Simulation summary

compound; symmetry; system; theory; remark; result; measured
Sr2Bi2O2Se3; C2/m, #12; -; HSE06; -; theoretical bandgap 1.75 eV; -
rock-salt YN; Fm-3m, #225; +1.6% (110) biaxial strain; revM06; -; theoretical bandgap 2.70 eV; unstrained YN (Fm-3m): band gap 1.5 eV
Ba2Cu2Cd2Te5; P-1, #2; -; HSE06; -; theoretical bandgap 1.60 eV; -
Zr3TaSe8; P-3m1; -; MS-B86bl; doubtful: it includes the strain energy of another functional's geometry; formation energy per atom -1.15 eV/atom; -
HgGeS; P3m1, #156; -; r2SCAN; doubtful: it includes the strain energy of another functional's geometry; formation energy per atom -0.13 eV/atom; -
rhombohedral BiFeO3; R3c, #161; +1% (11-20) biaxial strain; HISS; -; average electron effective mass 1.78 m0; -
Ge2SeTe; Cm; -1.5% biaxial strain in the (001) plane; HSE06; -; "lattice parameter a 7.430 Å; lattice constant b 3.998 Å; unit-cell parameter c 7.056 Å; crystal density 5.852 g/cm³; mean NN distance 2.676 Å; strain perpendicular to the (001) plane 1.286 %"; -
Co2Ni3Pd3; P2/m, #10; -; PBEsol; -; cell volume per atom 12.1 A^3/atom; -
Cd5MgSTe5; Pmm2, #25; -; r2SCAN; -; "strong-absorption onset (α = 10 μm⁻¹) 2.654 eV; optical reflectance for 589 nm light 23.10 %; refractive index at 589 nm 2.825; k at 589 nm 0.254; refractive index at 193 nm 1.841; k at 193 nm 2.198"; -
MgTiN2; I41/amd, #141; -; PET-MAD-S 1.6 (machine-learned potential); -; bulk modulus B0 202 GPa; -
Ga2ScAlO6; C2/m, #12; -; CAM-B3LYP; -; theoretical minimum direct band gap 6.863 eV; -
Fe3Au8; C2/m, #12; -; SevenNet-l3i5 (machine-learned potential); doubtful: it relaxed to a cell whose proportions differ from the given one's by over 8%; bulk modulus B0 137 GPa; -